Calculated properties

triclinic C<sub>4</sub>H<sub>10</sub>Se [P1] (+1.5% biaxial strain parallel to (010), zero out-of-plane strain) was studied in r2SCAN+D3(BJ) (remark: doubtful), where its reciprocal of the direction-averaged inverse hole effective mass equals 4.362 m₀.
orthorhombic La<sub>4</sub>NiO<sub>8</sub> [Cmmm] was studied in PBEsol (remark: doubtful), where its reciprocal of the direction-averaged inverse hole effective mass equals 2.714 m₀.
triclinic C<sub>9</sub>H<sub>8</sub>ClNO<sub>3</sub> [P-1] (pressurized to 1.5 GPa) was studied in r2SCAN+D3(BJ) (remark: doubtful: the cell isn't fully relaxed), where its reciprocal of the direction-averaged inverse hole effective mass equals 3.775 m₀.
Within GLLB-SC, trigonal Hf<sub>2</sub>SnS<sub>2</sub>Se<sub>4</sub> [P3m1] (pressurized to 2 GPa) is found to have a reciprocal of the direction-averaged inverse hole effective mass of 0.312 m₀.
monoclinic ordered Ba<sub>0.5</sub>Sr<sub>0.5</sub>Cd<sub>2</sub>O<sub>3</sub> [C2/m] was studied in PBEsol (remark: doubtful), where its reciprocal of the direction-averaged inverse hole effective mass equals 1.118 m₀.
cubic beryllium telluride [F-43m] (+2.4% strain along the [110] axis, no transverse cell relaxation) was studied in LDA, where its reciprocal of the direction-averaged inverse hole effective mass equals 0.280 m₀, its elastic strain energy equals 4.416 meV atom⁻¹ and its σ<sub>uniaxial</sub> (tensile > 0) equals 2.859 GPa.
Within PBEsol+D3(BJ), trigonal TeAsBr [P3m1] (with the lattice vectors of TeAsI) is found to have a reciprocal of the direction-averaged inverse hole effective mass of 0.726 m₀.
tetragonal NaIn<sub>3</sub>As<sub>2</sub>S<sub>2</sub> [P-4m2] was studied in BEEF-vdW (remark: doubtful: the gap is so narrow that the bands may be inverted), where its reciprocal of the direction-averaged inverse hole effective mass equals 0.109 m₀.
orthorhombic ScNaSnS<sub>4</sub> [Imma] was studied in r2SCAN+D3(BJ)-ATM, where its reciprocal of the direction-averaged inverse hole effective mass equals 1.053 m₀.
Within TASK, orthorhombic IrAsTe [Pca2<sub>1</sub>] (-2.25% [010] uniaxial strain) (remark: doubtful) is found to have a reciprocal of the direction-averaged inverse hole effective mass of 0.317 m₀.
tetragonal ordered Mg<sub>0.4</sub>Cd<sub>0.2</sub>Zn<sub>0.4</sub>S [I-4m2] was studied in WC, where its reciprocal of the direction-averaged inverse hole effective mass equals 0.836 m₀, its G<sub>H</sub> equals 21.44 GPa, its E<sub>VRH</sub> equals 58.41 GPa, its elastic tensor component C<sub>11</sub> equals 106.7 GPa and its elastic tensor component C<sub>12</sub> equals 41.93 GPa.
BaPbSn2O6 [Pmm2] (-4.5% biaxial strain in the (010) plane) was studied in PBEsol (remark: doubtful), where its reciprocal of the direction-averaged inverse hole effective mass equals 0.924 m₀.
rhombohedral Al4C3 [R-3m] (+2.25% shear strain between [0001] and [11-20]) was studied in PBEsol, where its reciprocal of the direction-averaged inverse hole effective mass equals 0.720 m₀, its elastic strain energy equals 1.908 meV atom⁻¹ and its shear stress τ equals 2.367 GPa.
Within HSE06, orthorhombic Cs<sub>3</sub>NbO<sub>4</sub> [Imm2] ((001)-plane biaxial strain: +1.5%) (remark: doubtful) is found to have a reciprocal of the direction-averaged inverse hole effective mass of 5.527 m₀.
Within r²SCAN, CaV3O8 [P21/m] (remark: doubtful) is found to have a reciprocal of the direction-averaged inverse hole effective mass of 2.241 m₀.
Within PBEsol+SOC, MgZn3Se4 [P-43m] is found to have a reciprocal of the direction-averaged inverse hole effective mass of 0.246 m₀.